compound & symmetry & theory & result & measured \\
\hline
FrAgAt$_2$ & P4/nmm, tetragonal & DFT-HSE06 & theoretical E$_{gap}$ 1.52 eV & - \\
POBr$_3$ & Pnma, orthorhombic & r2SCAN+D4 & crystal density 3.23 g/cm3; energy above the convex hull of competing phases 10 meV per atom & POBr3 (phase not stated): density = 3.342 g/cm³ (194 K) \\
As$_2$S & P-1, triclinic & r2SCAN+rVV10 & theoretical smallest direct gap 0.56 eV & - \\
MgBe$_5$N$_4$ & R3m, rhombohedral & HSEsol & formation energy per atom -1.16 eV/atom & - \\
Ge$_4$SbAsTe$_4$ & R-3m, rhombohedral & DFT-HSE06 & theoretical E$_{gap}$ 0.00 eV & - \\
CsSmSn & P4/nmm & DFT-r2SCAN & crystal density 4.85 g/cm3 & - \\
Li$_4$Se$_3$S & Pmn2$_1$, orthorhombic & DFT-r2SCAN & crystal density 2.79 g/cm3; energy above the convex hull of competing phases 73 meV per atom; cohesive energy per atom 3.14 eV/atom & - \\
CsTlTa2O6 & Imma & DFT-r2SCAN & magnetic moment per atom 0.00 μB per atom & - \\